Computed values

Li$_{2}$PrZnSb$_{2}$ (P3m1)
functional: r²SCAN+rVV10
remark: 4f moments left out
magnetic moment: 0.00 μ_B/atom